Crystal, Case, Functional, Remark, "α_iso (static, electronic) [Å3]"
gaseous GaMe2(hmds), name: (bis(trimethylsilyl)amido)dimethylgallium, ωB97M-V without VV10//ωB97X-D3(BJ), not checked against measurements, 26.9